With r2SCAN, we obtain for Sc2Mg12N3 in R-3m a maximum phonon frequency ω_max at the Gamma point (no NAC) of 644 cm⁻¹.